Calculated properties

r2SCAN+U gives MnFeNb4O12 in P21 a pressure derivative of the band gap of -34.0 meV/GPa, a theoretical hydrostatic deformation potential of the gap (dE_g/dlnV) of 5.13 eV, a logarithmic volume derivative of the magnetic moment of 0.06 and a bulk modulus of 151 GPa. r2SCAN gives Sr8CuAu2 in C2/m an atomic volume of 42.6 Å^3/atom. r2SCAN+rVV10 predicts that CaLaAu2Sb2 in #194 has an imaginary part of the interband dielectric function at 3 eV of 14 and an imaginary part of the interband dielectric function at 5 eV of 8.9. r2SCAN gives ordered Hf0.5Zr0.5GeSb in #99 a 5d orbital population per Hf atom (occupied states) of 3.2, a Hf 5d-band center vs. EF (occupied states) of -2.34 eV, a 4d orbital population per Zr atom (occupied states) of 3.2, a Zr 4d-band center vs. EF (occupied states) of -2.03 eV, a 4s orbital population per Ge atom (occupied states) of 1.4 and a Ge 4s-band center vs. EF (occupied states) of -8.42 eV. r2SCAN+rVV10 shifted to the HSE06 gap predicts that CsBSe3 in #14 has an energy at which direct absorption first reaches 1 per micrometre of 2.88 eV, a theoretical absorption onset relative to the band gap of 0.24 eV, an energy at which direct absorption first reaches 10 per micrometre of 3.11 eV, an α at 589 nm (direct transitions only) of 0.00 per μm and a theoretical maximum power conversion efficiency of a 0.5 μm thick solar cell from direct absorption of 5.8 %. r2SCAN predicts that Th2OsPt3Si4 in #115 has an atomic volume of 17.6 Å^3/atom. r2SCAN predicts that YInS3 in #148 has a B/G of 2.95, a compressional wave velocity of 5.24 km s⁻¹, a transverse speed of sound of 2.53 km s⁻¹, a Debye sound velocity vD of 2.84 km s⁻¹, a TD of 294 K and a minimum phonon thermal conductivity of 0.69 W m⁻¹ K⁻¹. r2SCAN+rVV10 predicts that Au2(Se6)(AsF6)2 in #2 has a conduction-band effective mass at 10° from [1−10] of 0.81 mₑ, an electron effective mass at 26° from the a axis of 5.2 mₑ and an electron effective mass at 19° from c* of 17 mₑ.